DFT results

HSE06 gives substitutional H on an O site (H_O) in amorphous InGaZnO4 quenched at 270 K/ps (site-averaged, Fermi level at the conduction band minimum (n-type limit), ½O2 and ½H2 references) (remark: a learned potential made the glass; not checked against measurements; some of its traps are shallow in r2SCAN, and may ionise in a larger cell) a formation energy of the defect in the -1 charge state of 4.30 eV.
RPBE gives Mg at the Σ5 (001) twist grain boundary in fcc Cu (1 solute atom per 0.64 nm²) (remark: only its sign in r2SCAN was checked against measurements) an effect of solute on work of separation, per solute atom, Rice-Wang (positive = cohesion-enhancing, negative = embrittling), ground-state solute site on either fracture surface of -0.11 eV.
r²SCAN predicts that heavily doped InAs (F-43m) with 3.12% substitution of In by Mg ([Mg] = 5.6×10²⁰ cm⁻³) (periodic neutral dopants, pristine r2SCAN+rVV10 cell) (remark: the same calculation in HSE06 missed its lab check) has an effect of spin-orbit interaction on the optical effective mass m*_opt (pure host, rigid bands, equal hole count) of 24 %.
harmonic transition-state theory on rev-vdW-DF2 gives the reaction RuCp2* + H* → Ru(Cp)* + CpH* on Ru(0001) precovered with 10.1 H per nm² (periodic surface cell of 1.59 square nanometres) (remark: this method missed its lab check on clean surfaces' barriers; the search may have missed a lower arrangement of the layer; the path may rise further; only an estimate, as no saddle converged; may be too fast, as any rise to the separated fragments isn't counted) a lg(kf/s⁻¹) at 200 °C, site-normalised, unit coverages of -5.8, a lg(kf/s⁻¹) at 300 °C, site-normalised, unit coverages of -2.4 and a lg(kf/s⁻¹) at 400 °C, site-normalised, unit coverages of -0.1.
PBE0-D3(BJ)/SMD//B3LYP-D4 predicts that the aqueous cleavage of the Si-N bond of Si(NH2)3-NHSiH3 (a cluster model of silicon nitride) by water (helped by NH4⁺) (3 additional explicit water molecules, 1 M etchant, associative mechanism) (remark: this method missed its lab check; probably overstates the barrier, as another protonated group would leave first; ωB97M-V's Si-N barriers are far below those from measured etch rates) has a ΔG‡(25 °C, largest rise from reactants or any earlier minimum) of 43.5 kJ mol⁻¹ and a log₁₀(k_TST/s⁻¹) per bond (25 °C, [etchant] = 1 M) of 5.2.
r2SCAN+rVV10 predicts that a Cl atom (bonded to Hf, and to Ta of the surface; one of 4 alike) of intact adsorbed HfCl4 on TaN(100) (cubic, clean, distorted) (coverage = 0.65/nm2) (remark: the thin slab distorts; the surface is metastable, as it has a lower form) has a Cl–Hf bond length of 2.51 Å, a Cl(adsorbate)-Ta(surface) bond distance of 2.58 Å and a height above the topmost non-hydrogen atom of the adsorbate-free surface of 1.9 Å.
rev-vdW-DF2 gives the band of the antisymmetric deformation of SiH3 bonded to Si (2 modes per cell) at the reacting site after the step SiH3Cl(g) → SiH3* + Cl* (at two bonded surface atoms (bare Si and bare Si)) on otherwise H-covered Si(110) (1.3 nm² cell) (remark: the product may have lower forms) an intensity-weighted band center in the harmonic approximation of 905 1/cm.
transition-state theory on r2SCAN+rVV10 predicts that the reaction Si-C + NH3 → Si-NH2 + H-C of one molecule with one Si-C bond in amorphous SiBCN with 8% H (modelled as Si28B24N54C8H10) (at one 1.81 Å bond picked as typical, with the attacked Si bonded to 2 N and 2 C, and the leaving C to 2 B and 2 Si at angles of 81°, 104° and 132° to the bond) (remark: not checked against measurements; the glass is a bond-switching model; other bonds change too; this glass's gap and easiest reactions may be those of defects; may be several orders of magnitude too high; the attacked bond doesn't fully break; no tunnelling or back reaction) has a log₁₀ k (k in s⁻¹, from the reactant complex, 25 °C) of -54.5 and a log₁₀ of the pseudo-first-order rate constant per bond in s⁻¹, in equilibrium with gas at 1 bar and 25 °C of -54.5.
transition-state theory on ωB97M-V//r2SCAN+rVV10 gives the reaction SiPh(OMe)3 → SiPh(OMe)2* + OMe* (SiPh(OMe)3 = trimethoxy(phenyl)silane) on amorphous HfO2 with 6.7 OH/nm² (surface cell area 1.19 nm², p = 10 Pa) (remark: r2SCAN+rVV10 missed its lab check on sticking probabilities; a lower path may exist; a proton moves first, over the path's highest saddle; includes a surface proton's move; one patch of a glass that a learned potential made; other bonds change too) a lg(k/s⁻¹) for the reaction starting from the adsorbed state, 250 °C of 12.5.
ωB97X-D3(BJ) predicts that the transition state of the gas-phase silylation Ti(CH3)Cl3 + Si2H6 → Ti(SiH3)Cl3 + SiH3CH3 (singlet path) has a d(Si–C) of the forming bond of 2.17 Å and a Mayer bond order of the developing silicon–carbon bond of 0.54.
HSE06 + Boltzmann transport with a constant relaxation time predicts that tetragonal AlNi4Zr5 in P4/m (crystal structure from r2SCAN) (remark: the same calculation in r2SCAN missed its lab check on Hall coefficients for a constant mean free path) has an ordinary Hall coefficient R0 at 295 K in a weak field parallel to a (negative for electron-like carriers) of 2.69 ×10⁻¹⁰ m³/C, an ordinary Hall resistivity per unit field ρH/B at 295 K for weak B along c (negative for electron-like conduction) of 5.33 ×10⁻¹⁰ m³/C and a direction-averaged ordinary low-field Hall coefficient RH at 295 K (negative for electrons) of 3.57 ×10⁻¹⁰ m³/C.
binary-encounter-Bethe (BEB) theory on Hartree-Fock orbitals with an ωB97M-V threshold predicts that gaseous IrCl(PF3) (name: chloro(trifluorophosphine)iridium) (remark: not checked against measurements; its ionization threshold is unsure; Hartree-Fock's electronic state may differ from DFT's) has an electron-impact ionisation rate coefficient for Maxwellian electrons at kT = 2 eV of 2.7e-16 m³/s, an electron-impact ionisation rate coefficient for Maxwellian electrons at kT = 3 eV of 2.3e-15 m³/s, an electron-impact ionisation rate coefficient for Maxwellian electrons at kT = 5 eV of 1.5e-14 m³/s and an electron-impact ionisation rate coefficient for Maxwellian electrons at kT = 10 eV of 8.3e-14 m³/s.